First-principles data

When froodite (Bi2Pd) (starting from the P-1 structure) is calculated with r2SCAN+D3(BJ), the minimum pair distance r_min around Pd sites is 2.845 Å.